Calculated properties

r²SCAN predicts that tetragonal W3Ta5 (space group P4/mmm) (uniaxial [001] strain of -2.4%) has a DOS near EF (about ±0.2 eV) of 0.834 states/eV per atom, a strain energy per atom of 5.716 meV atom⁻¹ and an applied uniaxial stress (σ > 0 for tension) of -4.774 GPa.
AM05 gives monoclinic RhIrSi2 (space group P2_1/m) (+1% biaxial strain in (010), no Poisson relaxation) (remark: doubtful: the average over energy may be far from the value at the Fermi level itself, and can even change the other way) a DOS near EF (about ±0.2 eV) of 0.346 states/eV per atom.
SG4 gives rhombohedral SnCu6 (space group R-3m) a DOS near EF (about ±0.2 eV) of 0.289 states/eV per atom.
BLYP predicts that mitrofanovite Pt3Te4 (at 1 GPa) has a DOS near EF (about ±0.2 eV) of 0.336 states/eV per atom.
optB88-vdW gives tetragonal Ir3FeMn4 (space group I4/mmm) a DOS near EF (about ±0.2 eV) of 0.773 states/eV per atom, a spin polarisation in the vicinity of the Fermi level of 74.13 % and a maximum local spin moment of 2.919 μB.
GGA-PBEsol predicts that rhombohedral SmOH (space group R-3m) has a DOS near EF (about ±0.2 eV) of 2.402 states/eV per atom, a spin polarisation in the vicinity of the Fermi level of 100 % and a maximum local spin moment of 5.025 μB.
WC predicts that tetragonal Al2WTi2 (space group P4/mbm) has a DOS near EF (about ±0.2 eV) of 0.748 states/eV per atom.
HISS predicts that tetragonal PbHfMg2 (space group P4/mmm) (+2.25% [100]/[001] shear strain) has a DOS near EF (about ±0.2 eV) of 0.336 states/eV per atom, an average Fermi velocity of 7.535 10⁵ m/s, a strain energy per atom of 1.849 meV atom⁻¹ and a shear stress component of 1.190 GPa.